Computed values

gas-phase reaction Ir(thd)(chd) → Ir(thd) + chd, chd: 1,3-cyclohexadiene, thd: 2,2,6,6-tetramethyl-3,5-heptanedionato by a collision-limit estimate on ωB97M-V//PBE0-D3(BJ) (remark: not checked against measurements) -> log10 of the upper limit to the high-pressure-limit rate constant (s⁻¹) at 200 °C -24.4, log10 of the upper limit to the high-pressure-limit rate constant (s⁻¹) at 300 °C -16.5, log10 of the upper limit to the high-pressure-limit rate constant (s⁻¹) at 400 °C -11.1
gas-phase reaction BH2OCH(CH2N(CH3)2)(CH3) → CH3N(CH3)CH2CHCH2 + BH2OH by r2SCAN+rVV10//PBE0-D3(BJ) (remark: not checked against measurements) -> heat of reaction, ΔH, at 298 K 123.4 kJ/mol